Ag at the coincidence interface of Cu(111) with two sheets of 2H-MoS2, one solute atom per 1.04 nm², matched at 19:12 surface cells, rotated by 6.6°, MoS2 strained by -0.2% and -0.2% by RPBE+D4 (remark: not checked against measurements; an idealized interface, with no sites tried inside the MoS2) -> segregation energy at the preferred site with respect to the substitutional position in bulk Cu (negative = exothermic) -0.31 eV
shorted capacitor of polar (Pca21) Hf0.5Zr0.5O2 (001) on Ti-ended TiN(111) and under Au(111), 8 cation planes thick, ordered alloy, rock-salt TiN and fcc Au strained to fit the film, abrupt single-domain model, polarization counted from cubic fluorite, polarized toward the top interface, at the interface that the polarization points toward by r2SCAN+rVV10 (remark: not checked against measurements; an electrode reconstructed; the film reconstructed here) -> areal density of contacts between hafnium in the film and gold in the electrode 11.4 per nm², shortest Hf(film)–Au(electrode) distance 2.83 angstrom, average Hf(film)–Au(electrode) contact distance 3.20 angstrom, areal density of contacts between zirconium in the film and gold in the electrode 11.4 per nm², shortest Zr(film)–Au(electrode) distance 2.84 angstrom, average Zr(film)–Au(electrode) contact distance 3.17 angstrom
amorphous InGaZnO_x (In/Ga/Zn molar ratio 1/3/6), O atom (bonded to 1 Ga and 2 Zn at 1.79 to 1.93 Å), sample 5, generated by quenching, no defect introduced by LAK on r2SCAN geometries (remark: such values missed their lab check; a learned potential made the glass) -> NQCC C_Q for ¹⁷O 4.88 MHz
acid dissociation [Cr(C4H4O6)(H2O)4]⁺(aq) ⇌ [Cr(C4H3O6)(H2O)3](aq) + H2O + H⁺(aq), ligand, in any protonation state: L-tartrate by PBE0-D3(BJ)/SMD//B3LYP-D4 with no outer waters and a literature proton hydration energy (remark: the same calculation in ωB97M-V/SMD missed its lab check; the method's mean absolute error on like measurements is 4.1 log units) -> pK_a at 25 °C -0.9
a-SiO2 (normal density, bond-switching model), one HCl molecule, most stable site in a single supercell, center 3.1 Å from the nearest unperturbed host atom, shortest guest–host distance d(H–O) = 1.89 Å by r2SCAN on r2SCAN+rVV10 geometries (remark: not checked against measurements; the glass is a bond-switching model) -> incorporation energy relative to the isolated gas species (negative if bound) -0.14 eV
a 2-atom Sb cluster on 4H-SiC(0001), with one H on each top Si atom, lowest form found, unreacted with the surface by DFT-PBEsol (remark: the same calculation in r2SCAN+rVV10 missed its lab check; rests on an intact structure that is metastable against reacting with the surface) -> cluster binding energy per atom vs. separated adatoms on the surface (positive = bound) 1.72 eV, energy cost of splitting off one atom as an isolated adatom 3.43 eV
wurtzite gallium mononitride, pair made of boron on the gallium site and lithium at an interstitial site, charge +1, atom: Li with 5 N at 1.87 to 2.29 Å, 1 B at 2.11 Å and 5 Ga at 2.25 to 2.54 Å, part of the defect by r2SCAN ΔSCF (remark: such values missed their lab check, which had only other elements) -> Li 1s BE shift referenced to the lithium-on-gallium defect with charge -2 3.76 eV, initial-state contribution to the Li 1s core-level shift relative to substitutional Li on the Ga site in charge state -2 4.19 eV, final-state component of the Li 1s CLS (vs. Li_Ga with q = -2) -0.43 eV
beta-trisilicon tetranitride, pair made of aluminum on the silicon site and a silicon-on-nitrogen antisite, charge +1, spin 1/2, on the N site with 3 Si at a mean 1.73 Å, about C1 symmetry, nucleus: N with 2 Si at 1.68 to 1.71 Å and 1 Al at 1.79 Å, 2.67 Å from the atom with the most spin by r2SCAN on HSE06 geometries (remark: this charge is never the stable one; the sign means little, as η is near 1) -> e²Qq/h (¹⁴N) -0.97 MHz
RuAl(110) slab with one Nb atom substituted at the Al site 4.2 Å below its Al/Ru-terminated surface by rev-vdW-DF2 (remark: this method missed its lab check on pure metals) -> substitutional formation energy E_form (Nb supplied by solid niobium, Al removed to solid aluminum) -0.18 eV
freestanding (-111)-oriented monoclinic ZrO2 (P21/c) thin film with a thickness of 6 cation layers, lutetium doping in the outermost cation plane, 2 Lu in place of Zr plus 1 O vacancy per 44 Å², bare surfaces by r2SCAN on r2SCAN+rVV10 geometries (remark: the same calculation in r2SCAN+rVV10 missed its lab check) -> segregation energy per Lu atom from the film center, negative if favored -0.741 eV per Lu
amorphous InGaZnO_x (In/Ga/Zn molar ratio 2/3/1), Zn atom (bonded to 5 O; 3.98 Å from the defect) at an O vacancy (charge 0; the missing O was bonded to 2 In, 1 Ga and 1 Zn; nearest metals Zn at 1.6 Å, Ga at 1.7 Å, In at 2.4 Å, In at 2.6 Å and In at 3.5 Å) by HSE06 on r2SCAN geometries (remark: such values missed their lab check; a learned potential made the glass) -> ⁶⁷Zn quadrupolar coupling constant C_Q 37.5 MHz
Ge-Ge bond cleavage in Ge(OH)3-GeH3 (a cluster model of germanium) by NH2O⁻ in aqueous solution, 3 additional explicit water molecules, 1 M etchant, associative mechanism by LC-ωPBE-D3(BJ)/SMD//B3LYP-D4 (remark: this method missed its lab check; the change with temperature is unreliable; ωB97M-V's barriers for Ge and SiGe are far above those from measured etch rates) -> log10 of the reaction rate per bond in 1/s from the Eyring equation at 80 °C with 1 M etchant -2.4
a-InGaZnO4 terminated by OH at an areal density of 6.9 nm⁻², band of the antisymmetric Si-Cl stretch of Cl bonded to Si (3 modes per cell) at the reacting site before the step O-H* + O-Si(SiCl3)Cl2* → (O)2Si(SiCl3)Cl* + HCl (earlier: Si2Cl6 binds at O-H and loses Cl as HCl; SiCl3 = trichlorosilyl), in-plane cell area of 1.2 nm² by r2SCAN+rVV10 (remark: one small patch, and a learned potential made the glass) -> mean bond distance of the stretching bonds 2.051 angstrom, bond-parallel Cartesian force constant k_∥ between the two bonded atoms 14.4 eV/Å², proportion of the band due to the named motion 78 %
ZrCl4 + (CH3)3CNH2 → Zr((CH3)3CNH)Cl3 + HCl (protonolysis, gas phase) by ωB97X-D3(BJ) -> distance between the newly bonded Zr and N atoms in the first product 1.98 angstrom, Mayer bond order of the first product's new zirconium–nitrogen bond 1.13, Hirshfeld atomic charge of zirconium in product 1 0.63 e, interatomic distance R(H-Cl) of the newly created bond in the second product 1.28 angstrom, Mayer bond order between the newly bonded H and Cl atoms in the second product 0.99
amorphous In-Ga-Zn oxide (In:Ga:Zn = 1:4:1), O atom (bonded to 3 Ga; 2.75 Å from the defect) (the higher in shift of 2 such) at interstitial H (charge -1; as H on metal; nearest metals Ga at 1.7 Å, Zn at 1.8 Å, Ga at 2.8 Å, Ga at 3.0 Å and Ga at 3.1 Å) by DFT-r2SCAN (remark: not checked against measurements; a learned potential made the glass; usually not the lowest form at this charge; without the cell's charged background, about 0.2 eV higher per unit of positive charge; with the core hole its sign may differ) -> ΔE_B(O 1s, initial state) with respect to the pristine-film O average -0.20 eV, ΔE_B(O 1s, initial state) with respect to the same site in the defect-free cell -0.06 eV
Fe_Ti–V_O pair at a (110)-oriented 180° domain wall of tetragonal PbTiO3, a and b constrained to the SrTiO3 lattice, +1 charge state, sites at (0.5, 0.5, 0.5) and (0.5, 0.5, 0) in units of the non-polar reference cell, wall area per defect 91 Å² by r2SCAN+rVV10 (remark: not checked against measurements) -> ΔE‡ for motion of the undefected domain wall, same area of wall 0.339 eV